- monoclinic Au8Ag2Mg (space group C2/m): r²SCAN avg. Bader vol. (Mg) 5.5 Å^3, avg. Bader vol. (Ag) 15.6 Å^3, avg. Bader vol. (Au) 19.3 Å^3
- rhombohedral Pa2AgLiO6 (space group R3): r²SCAN avg. Bader vol. (Li) 3.5 Å^3, avg. Bader vol. (Ag) 18.3 Å^3, avg. Bader vol. (Pa) 15.7 Å^3, avg. Bader vol. (O) 14.5 Å^3
- monoclinic Pt2Pd3Mg (space group P2_1/m): r²SCAN avg. Bader vol. (Mg) 5.2 Å^3, avg. Bader vol. (Pd) 16.1 Å^3, avg. Bader vol. (Pt) 18.6 Å^3
- rhombohedral AuPd2Rh (space group R-3m): r²SCAN avg. Bader vol. (Rh) 14.8 Å^3, avg. Bader vol. (Pd) 15.0 Å^3, avg. Bader vol. (Au) 16.8 Å^3